Calculated properties

Q: What does LDA on r²SCAN+rVV10 geometries give for a ferroelectric o-phase (Pca21) Hf₀.₅Zr₀.₅O₂ (001) layer between two grounded Mo (110) contacts (8 cation planes thick, ordered alloy, bcc Mo strained to fit the film, abrupt single-domain model, polarization counted from cubic fluorite, with W in place of all the outermost cations and 1 O added for each outermost cation at its top interface) (remark: not checked against measurements; such voltages were far off in lab checks, mostly with the wrong sign)?
A: The built-in voltage (top electron barrier minus bottom, at zero displacement field) is 0.52 V.

Q: What does PBEsol on r²SCAN+rVV10 geometries give for a ferroelectric o-phase (Pca21) Hf₀.₅Zr₀.₅O₂ (001) layer between two grounded W (110) contacts (thickness 8 cation planes, ordered alloy, bcc W electrodes strained onto the film, abrupt single-domain, P with respect to cubic fluorite, top interface with its first electrode layer replaced by Ta) (remark: not checked against measurements; such voltages were far off in lab checks, mostly with the wrong sign)?
A: The built-in voltage (top electron barrier minus bottom, at zero displacement field) is -0.30 V.

Task: estimate the r²SCAN+rVV10 result for a parallel-plate capacitor of wurtzite-type Al₀.₆₇Sc₀.₃₃N(0001) with both Mo(110) plates grounded (8 cation planes thick, ordered alloy with zigzag chains of the rarer cation, bcc Mo strained to fit the film, single domain, with Mg in place of all the outermost cations at its top interface) (remark: not checked against measurements; an interface reacted; such voltages were far off in lab checks, mostly with the wrong sign).
Answer: built-in voltage (top electron barrier minus bottom, at zero displacement field) 0.28 V

Task: estimate the TASK on r²SCAN+rVV10 geometries result for a shorted capacitor of polar (Pca21) Hf0.5Zr0.5O2 (001) between O-ended IrO2(100) electrodes (8 cation planes thick, ordered alloy, rutile IrO2 strained to fit the film, abrupt single-domain model, polarization counted from cubic fluorite, with 1/2 O removed and 1/2 F added for each outermost cation at its top interface) (remark: not checked against measurements; an electrode reconstructed; such voltages were far off in lab checks, mostly with the wrong sign).
Answer: built-in voltage (top electron barrier minus bottom, at zero displacement field) -0.45 V

Q: What does TASK on r²SCAN+rVV10 geometries give for a shorted capacitor of wurtzite Al0.67Sc0.33N (0001) on Pt(111) and under Hf-ended HfN(111) (8 cation planes thick, ordered alloy with zigzag chains of the rarer cation, fcc Pt and rock-salt HfN strained to fit the film, abrupt single-domain model) (remark: not checked against measurements; such voltages were far off in lab checks, mostly with the wrong sign)?
A: The built-in voltage (top electron barrier minus bottom, at zero displacement field) is -1.53 V.

Q: What does RPBE on r²SCAN+rVV10 geometries give for a shorted capacitor of polar (Pca21) Hf0.5Zr0.5O2 (001) between RuAl(110) electrodes (8 cation planes thick, ordered alloy, CsCl-type RuAl strained to fit the film, abrupt single-domain model, polarization counted from cubic fluorite, with 1/2 F added for each outermost cation at its top interface) (remark: not checked against measurements; such voltages were far off in lab checks, mostly with the wrong sign)?
A: The built-in voltage (top electron barrier minus bottom, at zero displacement field) is 0.13 V.

Task: estimate the PBEsol on r²SCAN+rVV10 geometries result for a shorted capacitor of polar (Pca21) Hf0.5Zr0.5O2 (111) between Rh(111) electrodes (6 cation planes thick, ordered alloy, fcc Rh strained to fit the film, abrupt single-domain model, polarization counted from cubic fluorite, with 1/2 N added for each outermost cation at its top interface) (remark: not checked against measurements; such voltages were far off in lab checks, mostly with the wrong sign).
Answer: built-in voltage (top electron barrier minus bottom, at zero displacement field) 0.34 V

Q: What does RPBE on r²SCAN+rVV10 geometries give for the short-circuited TiN(111)/Pca2_1-HfO₂(001)/TiN(111) heterostructure with each electrode terminated by its Ti plane (8 cation planes thick, rock-salt TiN strained to fit the film, abrupt single-domain model, polarization counted from cubic fluorite, with 1/2 O removed and 1/2 F added for each outermost cation at its top interface) (remark: not checked against measurements; such voltages were far off in lab checks, mostly with the wrong sign)?
A: The built-in voltage (top electron barrier minus bottom, at zero displacement field) is -0.05 V.

Q: What does PBEsol on r²SCAN+rVV10 geometries give for the short-circuited TiN(111)/Pca2_1-Hf₀.₅Zr₀.₅O₂(001)/TiN(111) heterostructure with each electrode terminated by its Ti plane (8 cation planes thick, ordered alloy, rock-salt TiN strained to fit the film, abrupt single-domain model, polarization counted from cubic fluorite, with Ta in place of the metal of the electrode's first plane at its top interface) (remark: not checked against measurements; such voltages were far off in lab checks, mostly with the wrong sign)?
A: The built-in voltage (top electron barrier minus bottom, at zero displacement field) is 0.43 V.

Task: estimate the LDA on r²SCAN+rVV10 geometries result for a ferroelectric o-phase (Pca21) HfO₂ (001) layer between two grounded Mo (110) contacts (8 cation planes thick, bcc Mo strained to fit the film, abrupt single-domain model, polarization counted from cubic fluorite, with 1 O removed for each outermost cation at its top interface) (remark: not checked against measurements; such voltages were far off in lab checks, mostly with the wrong sign).
Answer: built-in voltage (top electron barrier minus bottom, at zero displacement field) -0.81 V

Q: What does LDA on r²SCAN+rVV10 geometries give for a shorted capacitor of polar (Pca21) HfO2 (111) between Ru(0001) electrodes (6 cation planes thick, hcp Ru strained to fit the film, abrupt single-domain model, polarization counted from cubic fluorite, with 1/2 H added for each outermost cation at its top interface) (remark: not checked against measurements; such voltages were far off in lab checks, mostly with the wrong sign)?
A: The built-in voltage (top electron barrier minus bottom, at zero displacement field) is 0.00 V.

Q: What does TASK on r²SCAN+rVV10 geometries give for (0001)-oriented wurtzite Al₀.₆₇Sc₀.₃₃N between short-circuited titanium-terminated TiN(111) electrodes (8 cation planes thick, ordered alloy with zigzag chains of the rarer cation, rock-salt TiN strained to fit the film, abrupt single-domain model, with Mo in place of the metal of the electrode's first plane at its top interface) (remark: not checked against measurements; the electrode is strained by up to 5.6%; an electrode reconstructed; such voltages were far off in lab checks, mostly with the wrong sign)?
A: The built-in voltage (top electron barrier minus bottom, at zero displacement field) is 0.14 V.